Calculated properties

- Zn_4 cluster on hydroxylated α-Al₂O₃(0001) with 15.3 bridging OH groups per nm², lowest-energy structure found, unreacted with the surface: rev-vdW-DF2 (remark: the same calculation in r2SCAN+rVV10 missed its lab check) binding energy per atom relative to isolated adatoms (positive = bound) 0.14 eV, energy required to detach a single atom from the cluster onto the bare surface as an isolated adatom 0.40 eV, formation energy per atom with respect to bulk metal 0.79 eV, binding energy per atom relative to free atoms (positive = bound) 0.32 eV
- cluster of 6 Sn atoms on a WS₂ monolayer, lowest-energy structure found, unreacted with the surface: DFT-PBEsol (remark: the same calculation in r2SCAN+rVV10 missed its lab check) binding energy per atom relative to isolated adatoms (positive = bound) 1.93 eV, energy required to detach a single atom from the cluster onto the bare surface as an isolated adatom 2.72 eV, ΔE of fission into supported clusters of size 4 and 2 3.23 eV, ΔE of fission into supported clusters of size 3 and 3 3.58 eV
- Nb_6 cluster on uncovered β-Mo₂N(001), lowest-energy structure found, unreacted with the surface: RPBE (remark: the same calculation in r2SCAN+rVV10 missed its lab check; rests on an intact structure that is metastable against reacting with the surface) binding energy per atom relative to isolated adatoms (positive = bound) 0.89 eV, energy required to detach a single atom from the cluster onto the bare surface as an isolated adatom 1.13 eV, formation energy per atom with respect to bulk metal 0.89 eV, binding energy per atom relative to free atoms (positive = bound) 5.50 eV, ΔE of fission into supported clusters of size 4 and 2 1.31 eV, ΔE of fission into supported clusters of size 3 and 3 2.05 eV
- Zn_n cluster (n = 6) on silylated α-cristobalite SiO₂(101) (OSiMe3 coverage 2.4 nm⁻², OH coverage 2.4 nm⁻²), lowest-energy structure found, unreacted with the surface: DFT-PBEsol (remark: the same calculation in r2SCAN+rVV10 missed its lab check; an atom lies within the surface; may include a change of the surface itself; includes the cost of raising sunken adatoms to the surface) binding energy per atom relative to isolated adatoms (positive = bound) 0.36 eV, energy required to detach a single atom from the cluster onto the bare surface as an isolated adatom 0.39 eV
- Nb5 cluster on Ti(0001), lowest-energy structure found, unreacted with the surface: r²SCAN+rVV10 (remark: this method missed its lab check; the slab's magnetism may be an artefact) binding energy per atom relative to isolated adatoms (positive = bound) 0.69 eV, energy required to detach a single atom from the cluster onto the bare surface as an isolated adatom 0.69 eV, formation energy per atom with respect to bulk metal 0.88 eV, binding energy per atom relative to free atoms (positive = bound) 5.88 eV, ΔE of fission into supported clusters of size 3 and 2 1.01 eV
- a 5-atom Sn cluster on monolayer h-BN, lowest form found, unreacted with the surface: r²SCAN+rVV10 (remark: this method missed its lab check) binding energy per atom relative to isolated adatoms (positive = bound) 2.04 eV, energy required to detach a single atom from the cluster onto the bare surface as an isolated adatom 2.54 eV, binding energy per atom relative to free atoms (positive = bound) 2.59 eV, ΔE of fission into supported clusters of size 3 and 2 3.88 eV
- Pt_5 cluster on the clean TiC(100) surface, lowest-energy structure found, unreacted with the surface: r²SCAN+rVV10 (remark: this method missed its lab check; a larger cell may hold a lower, longer shape) binding energy per atom relative to isolated adatoms (positive = bound) 0.65 eV, energy required to detach a single atom from the cluster onto the bare surface as an isolated adatom 1.18 eV, formation energy per atom with respect to bulk metal 0.61 eV, binding energy per atom relative to free atoms (positive = bound) 5.50 eV, ΔE of fission into supported clusters of size 3 and 2 1.31 eV
- tungsten cluster (n = 4) on a bare monoclinic-phase ZrO₂(1̄11) substrate, lowest-energy structure found, unreacted with the surface: HSE06+D3(BJ)//r²SCAN+rVV10 (remark: the same calculation in r2SCAN+rVV10 missed its lab check; rests on an intact structure that is metastable against reacting with the surface) binding energy per atom relative to isolated adatoms (positive = bound) 2.61 eV, ΔE of fission into supported clusters of size 2 and 2 4.79 eV
- Ta_2 cluster on the bare CoSi₂(111) surface, Si-Co-Si trilayer termination, lowest-energy structure found, unreacted with the surface: r²SCAN+rVV10 (remark: this method missed its lab check) binding energy per atom relative to isolated adatoms (positive = bound) -1.28 eV, energy required to detach a single atom from the cluster onto the bare surface as an isolated adatom -2.56 eV, formation energy per atom with respect to bulk metal 0.93 eV, binding energy per atom relative to free atoms (positive = bound) 7.38 eV
- Sb4 cluster on Cu(100), lowest-energy structure found, unreacted with the surface: DFT-PBEsol (remark: the same calculation in r2SCAN+rVV10 missed its lab check) binding energy per atom relative to isolated adatoms (positive = bound) 0.06 eV, energy required to detach a single atom from the cluster onto the bare surface as an isolated adatom 0.12 eV, binding energy per atom relative to free atoms (positive = bound) 4.08 eV, ΔE of fission into supported clusters of size 2 and 2 -0.11 eV
- cluster of 3 Nb atoms on the clean (100) surface of distorted cubic TaN, lowest-energy structure found, unreacted with the surface: r²SCAN+rVV10 (remark: this method missed its lab check; rests on an intact structure that is metastable against reacting with the surface; the slab's magnetism may be an artefact; a soft, vacancy-free slab, unlike the real crystal) binding energy per atom relative to isolated adatoms (positive = bound) 1.10 eV, formation energy per atom with respect to bulk metal 1.54 eV, binding energy per atom relative to free atoms (positive = bound) 5.22 eV
- Mn_3/Si(100)-p(2×2), clean, asymmetric dimers, lowest-energy structure found, unreacted with the surface: r²SCAN+rVV10 (remark: this method missed its lab check; an atom lies within the surface; the intact adatom is only metastable; the flat form isn't level) binding energy per atom relative to isolated adatoms (positive = bound) 0.14 eV
- cluster of 4 Fe atoms on a MoSe₂ monolayer, lowest-energy structure found, unreacted with the surface: DFT-PBEsol (remark: the same calculation in r2SCAN+rVV10 missed its lab check; rests on an intact structure that is metastable against reacting with the surface) binding energy per atom relative to isolated adatoms (positive = bound) 0.93 eV, energy required to detach a single atom from the cluster onto the bare surface as an isolated adatom 1.95 eV, formation energy per atom with respect to bulk metal 2.32 eV, binding energy per atom relative to free atoms (positive = bound) 3.33 eV, ΔE of fission into supported clusters of size 2 and 2 3.18 eV
- Sb_5 on β-Si₃N₄(101̄0) (4.5 NH₂ nm⁻² and 4.5 NH nm⁻²), lowest-energy structure found, unreacted with the surface: DFT-PBEsol (remark: the same calculation in r2SCAN+rVV10 missed its lab check) binding energy per atom relative to isolated adatoms (positive = bound) 1.96 eV, energy required to detach a single atom from the cluster onto the bare surface as an isolated adatom 1.29 eV, binding energy per atom relative to free atoms (positive = bound) 2.52 eV, ΔE of fission into supported clusters of size 3 and 2 1.42 eV
- a 6-atom Au cluster on monolayer MoTe2, lowest form found, unreacted with the surface: HSE06+D3(BJ)//r²SCAN+rVV10 (remark: the same calculation in r2SCAN+rVV10 missed its lab check; the flat form isn't level) binding energy per atom relative to isolated adatoms (positive = bound) 1.10 eV, binding energy per atom relative to free atoms (positive = bound) 2.48 eV, ΔE of fission into supported clusters of size 4 and 2 1.95 eV
- Nb2 cluster on Rh(111), lowest-energy structure found, unreacted with the surface: RPBE (remark: the same calculation in r2SCAN+rVV10 missed its lab check) binding energy per atom relative to isolated adatoms (positive = bound) -0.18 eV, energy required to detach a single atom from the cluster onto the bare surface as an isolated adatom -0.35 eV, formation energy per atom with respect to bulk metal 0.19 eV, binding energy per atom relative to free atoms (positive = bound) 6.20 eV
- a 5-atom In cluster on bare rutile TiO2(110), lowest form found, unreacted with the surface: r²SCAN+rVV10 (remark: this method missed its lab check; a larger cell may hold a lower, longer shape; depends on the slab's thickness) binding energy per atom relative to isolated adatoms (positive = bound) -0.36 eV, energy required to detach a single atom from the cluster onto the bare surface as an isolated adatom -0.51 eV, binding energy per atom relative to free atoms (positive = bound) 2.36 eV, ΔE of fission into supported clusters of size 3 and 2 -0.68 eV
- a 6-atom Pd cluster on Ag(111), lowest form found, unreacted with the surface: RPBE (remark: the same calculation in r2SCAN+rVV10 missed its lab check; rests on an intact structure that is metastable against reacting with the surface) binding energy per atom relative to isolated adatoms (positive = bound) 0.44 eV, energy required to detach a single atom from the cluster onto the bare surface as an isolated adatom 0.64 eV, binding energy per atom relative to free atoms (positive = bound) 2.51 eV, ΔE of fission into supported clusters of size 4 and 2 0.93 eV, ΔE of fission into supported clusters of size 3 and 3 0.93 eV
- Mn_5 cluster on the clean GaAs(110) surface, lowest-energy structure found, unreacted with the surface: r²SCAN+rVV10 (remark: this method missed its lab check; a larger cell may hold a lower, longer shape; the flat form isn't level) binding energy per atom relative to isolated adatoms (positive = bound) 0.22 eV, binding energy per atom relative to free atoms (positive = bound) 2.55 eV
- a 2-atom Ta cluster on W(110), with half a layer of O in threefold hollows (2×1), lowest form found, including any reaction with the surface: DFT-PBEsol (remark: the same calculation in r2SCAN+rVV10 missed its lab check; it reacts with the surface, and a lower structure may well be missing) binding energy per atom relative to isolated adatoms (positive = bound) 0.97 eV, formation energy per atom with respect to bulk metal 0.31 eV, binding energy per atom relative to free atoms (positive = bound) 8.62 eV
- Mn3 cluster on Mo(110), lowest-energy structure found, unreacted with the surface: r²SCAN+rVV10 (remark: this method missed its lab check; its magnetic state differs between methods) binding energy per atom relative to isolated adatoms (positive = bound) 0.17 eV, energy required to detach a single atom from the cluster onto the bare surface as an isolated adatom 0.33 eV, binding energy per atom relative to free atoms (positive = bound) 3.49 eV
- Zn_5 cluster on the clean MgO(100) surface, lowest-energy structure found, unreacted with the surface: r²SCAN+rVV10 (remark: this method missed its lab check; a larger cell may hold a lower, longer shape) binding energy per atom relative to isolated adatoms (positive = bound) 0.32 eV, energy required to detach a single atom from the cluster onto the bare surface as an isolated adatom 0.34 eV, formation energy per atom with respect to bulk metal 1.07 eV, binding energy per atom relative to free atoms (positive = bound) 0.62 eV, ΔE of fission into supported clusters of size 3 and 2 0.94 eV
- Sb_6 cluster on the clean TaC(100) surface, lowest-energy structure found, unreacted with the surface: DFT-PBEsol (remark: the same calculation in r2SCAN+rVV10 missed its lab check) binding energy per atom relative to isolated adatoms (positive = bound) -0.27 eV, energy required to detach a single atom from the cluster onto the bare surface as an isolated adatom -0.21 eV, binding energy per atom relative to free atoms (positive = bound) 3.33 eV, ΔE of fission into supported clusters of size 3 and 3 -0.29 eV
- Sn_n cluster (n = 5) adsorbed on a 1T-phase HfS₂ monolayer, lowest-energy structure found, unreacted with the surface: rev-vdW-DF2 (remark: the same calculation in r2SCAN+rVV10 missed its lab check) binding energy per atom relative to isolated adatoms (positive = bound) 0.35 eV, energy required to detach a single atom from the cluster onto the bare surface as an isolated adatom 0.18 eV, ΔE of fission into supported clusters of size 3 and 2 1.49 eV